When Ar at the Σ3 (112)[1-10] symmetric tilt grain boundary in bcc Mo (substituting on the most compressed Mo site, one solute atom per 0.73 nm²) is calculated with DFT (r2SCAN) (remark: this method missed its lab check), the energy of the segregated solute minus that of the solute on a substitutional site in bulk Mo is -0.13 eV.
When Hf at the coincidence interface of Mo(110) with Ti-terminated TiN(111) (one solute atom per 0.98 nm², matched at 14:13 surface cells, rotated by 0.8°, TiN strained by 0.2% and -2.7%) is calculated with DFT (r2SCAN) (remark: not checked against measurements; an idealized interface, with no sites tried inside the TiN), the min E_seg vs. substitutional solute in bulk Mo (E_seg < 0: segregation favored) is 0.16 eV.